Calculations on Lu_Sn in α-stannous oxide (1 in 16) with rVV10 yield a substitutional energy of -2.71 eV.
With r2SCAN, we obtain for Nb5Te4(1 0 1) [#87] (3.4 Å film) a DOS within ~0.2 eV of EF of 0.547 states/eV per atom.